First-principles data

InAl2Sb3 (space group P1) (+4.5% uniaxial strain along [001]) was studied in r2SCAN0, where its calculated lowest direct bandgap equals 2.082 eV.
Within GW (G0W0@PBE), trigonal MgZnSSe (space group P3m1) is found to have a calculated lowest direct bandgap of 2.958 eV.
rhombohedral CdHgSeTe (space group R3m) was studied in HSE06, where its calculated lowest direct bandgap equals 0.416 eV.
MoTe4Br (space group P-1) (at 1 GPa) was studied in LDA (VWN), where its calculated lowest direct bandgap equals 0.728 eV.
Within HSEsol, rhombohedral As$_2$S$_3$ (space group R$\bar{3}$m) is found to have a calculated lowest direct bandgap of 1.098 eV. When As2S3 (phase not stated) is measured, the smallest direct gap is 2.9 eV (single crystal, 10 K, strong direct-transition edge, optical absorption).
Within PBEsol, tetragonal strontium titanium tin oxide Sr$_2$TiSnO$_6$ (space group I4/m) (+1.5% uniaxial deformation along [001]) is found to have a calculated lowest direct bandgap of 3.017 eV.
10H-SiC (space group P3m1) (+1% uniaxial deformation along [0001]) was studied in HSE06@PBE, where its calculated lowest direct bandgap equals 4.168 eV. When unstrained SiC (cubic, F-43m) is measured, the smallest direct gap is 6.0 eV (300 K).
cubic rubidium potassium titanium chloride RbKTiCl$_6$ (space group F$\bar{4}$3m) (+0.5% uniaxial deformation along [001]) was studied in GW (G0W0@PBEsol), where its calculated lowest direct bandgap equals 4.705 eV.